compound  symmetry  system  theory  remark  surface energy [J/m2]
PtNi3Al4 intermetallic  I4/mmm  (100)-oriented surface, film 10.3 angstroms in thickness  HSE06  doubtful: it includes the strain energy of another functional's geometry  1.6
ScHfIrCu intermetallic  F-43m  (110)-oriented surface, film 11.4 angstroms in thickness  r2SCAN+D3(BJ)  -  2.0
HfSeTe  F-43m  (001)-oriented surface, film 10.9 angstroms in thickness  GGA-PBEsol  -  0.4
potassium lithium tin telluride K2Li2SnTe4  Fmm2  (110)-oriented surface, film 17.3 angstroms in thickness  HSE06  doubtful: it includes the strain energy of another functional's geometry  0.2
rubidium indium phosphide RbInP  C2/m  (010)-oriented surface, film 4.2 angstroms in thickness  optPBE-vdW  doubtful: it includes the strain energy of another functional's geometry  0.5
VTaC2  C2/m  (100) surface, 19.4 Å film  PET-MAD-S 1.6 (machine-learned potential)  -  1.5
lead sulfide PbS  P21/m  (010)-oriented surface, film 8.0 angstroms in thickness  r²SCAN  -  0.2
MoPd2  Cmcm  (110) surface, 8.3 Å film  LDA  doubtful: it includes the strain energy of another functional's geometry  3.1